{"compound": "K3Cu3P2", "space_group": "Cmcm", "system": "gap: own, wavelength: 589, thickness: 500", "method": "r2SCAN with spin-orbit coupling, by independent particles and with the shift to r2SCAN+rVV10's gap", "spread of the onset of absorption between polarisations with spin-orbit coupling [eV]": 0.56, "limiting solar efficiency of a film 500 nm thick with spin-orbit coupling [%]": 21.9, "electronic permittivity by independent particles with spin-orbit coupling": 7.60}
{"compound": "KNaSb₂S₄", "space_group": "C2", "system": "gap: HSE06, wavelength: 589, thickness: 500", "method": "r2SCAN with spin-orbit coupling, by independent particles and with the shift to HSE06's gap", "spread of the onset of absorption between polarisations with spin-orbit coupling [eV]": 0.43, "limiting solar efficiency of a film 500 nm thick with spin-orbit coupling [%]": 16.9, "electronic permittivity by independent particles with spin-orbit coupling": 6.51}
{"compound": "NaAsTe₂", "space_group": "P2₁", "system": "gap: HSE06, wavelength: 1550, thickness: 500", "method": "r2SCAN with spin-orbit coupling, by independent particles and with the shift to HSE06's gap", "spread of the onset of absorption between polarisations with spin-orbit coupling [eV]": 0.12, "absorption coefficient at 1550 nm with spin-orbit coupling [per μm]": 0.00, "limiting solar efficiency of a film 500 nm thick with spin-orbit coupling [%]": 27.0, "electronic permittivity by independent particles with spin-orbit coupling": 12.40}
{"compound": "ScTeCl", "space_group": "Pmmn", "system": "gap: HSE06, wavelength: 589, thickness: 500", "method": "r2SCAN with spin-orbit coupling, by independent particles and with the shift to HSE06's gap", "spread of the onset of absorption between polarisations with spin-orbit coupling [eV]": 0.77, "limiting solar efficiency of a film 500 nm thick with spin-orbit coupling [%]": 19.7, "electronic permittivity by independent particles with spin-orbit coupling": 6.99}
{"compound": "RaTeI", "space_group": "P4bm", "system": "gap: HSE06, wavelength: 589, thickness: 500", "method": "r2SCAN with spin-orbit coupling, by independent particles and with the shift to HSE06's gap", "spread of the onset of absorption between polarisations with spin-orbit coupling [eV]": 1.51, "limiting solar efficiency of a film 500 nm thick with spin-orbit coupling [%]": 31.0, "electronic permittivity by independent particles with spin-orbit coupling": 7.56}